Simulation summary

niobium(IV) carbide in Fm-3m, vacancy-mediated migration of aluminum, occupying the C lattice site, associated with a missing C atom by DFT (r2SCAN) -> Bader charge of Al (at the transition state) 0.79 e, magnetic moment of Al (at the transition state) 0.0 μB, relaxation volume (at the transition state) 15.9 Å³, shortest Al-C distance (at the transition state) 1.94 Å, shortest Al-Nb distance (at the transition state) 2.42 Å
gas-phase ion-pair formation e⁻ + Se(OH)(OiPr) → Se(OH)⁻ + OiPr⁺ (rearranged) + e⁻ by B2GP-PLYP-D3(BJ)//ωB97X-D3(BJ) (remark: not checked against measurements) -> thermochemical threshold energy at 0 K 6.41 eV